compound; symmetry; system; functional; result
NbZr; R-3m, no. 166; -; DFT (PBE); "crystal density 7.381 g/cm3; mean distance to the closest neighbouring atom 3.079 Å; cell parameter a 3.086 Å; c lattice constant 15.07 Å; mean bond length between the Zr site and its 12 nearest neighbours 3.083 Å"
ScIn2Cu3O6; P-3m1, no. 164; -; PBEsol+U; "stiffness matrix element C13 100.1 GPa; stiffness matrix element C33 339.2 GPa; stiffness matrix element C44 13.03 GPa; polycrystalline Poisson's ratio ν (Hill average) 0.379; vL (polycrystal) 5.574 km/s; polycrystalline transverse sound velocity 2.459 km/s"
W2NiCoO8; C2/m, no. 12; -; PBE+U; maximum local spin moment 2.740 Bohr magnetons
Co7Zr4Ge6; Im-3m, no. 229; +3.6% (111) biaxial strain; SevenNet-0 (machine-learned potential); V/N 15.1 Å3/atom